DFT results

With r2SCAN, we obtain for monoclinic Ca2CoGa2 intermetallic in C2/m, No. 12 a net magnetization of 0.00 μB per atom.
Calculations on RbKPt2O4 in Amm2 with r²SCAN shifted to the HSE06 gap yield a n(0) of 2.89, a high-frequency dielectric constant of 8.34, a long-wavelength refractive-index anisotropy of 2.567, a birefringence at 589 nm of 2.008, a direct absorption edge (α = 1 μm⁻¹) of 1.35 eV and a calculated excess of the optical onset over the energy gap of 0.01 eV.